* TlPSeS₂ (space group Immm): r²SCAN+rVV10 theoretical direct band gap 1.49 eV
* KLiGeAs₂ (space group I4̄m2): hybrid DFT (HSE06) theoretical direct band gap 0.37 eV, theoretical energy gap including spin-orbit interaction 0.25 eV
* tin niobate (space group C2/c), (100) slab, against: water: r²SCAN+rVV10 depth of the valence band maximum below the vacuum level in semilocal DFT 5.26 eV, electron affinity (semilocal DFT) 3.38 eV
* VMo₉As₈ (space group P4/m), (110) slab, slab: large: RPBE RPBE adsorption energy of H 0.11 eV, RPBE adsorption energy of N 0.29 eV, hydrogen adsorption energy minus nitrogen adsorption energy calculated with the RPBE functional -0.18 eV